a-Ge47As15Te29S9; r2SCAN+rVV10 (remark: a learned potential made the glass); density ρ 5.161 g/cc; Young's modulus (Y) 34.6 GPa; ⟨CN⟩ 3.10; average bond distance 2.570 Å; formation energy 0.0430 eV per atom
amorphous Zr73Ti27 oxide; r2SCAN+rVV10 (remark: a learned potential made the glass); density ρ 5.097 g/cc; Young's modulus (Y) 146 GPa; mean number of nearest neighbours around a cation 6.33; average bond distance 2.089 Å; formation energy -3.56 eV per atom